Calculated properties

| compound | symmetry | method | formation energy [eV/atom] |
|---|---|---|---|
| Ba3Mg2Cd3 | P63/mcm | r²SCAN | -0.19 |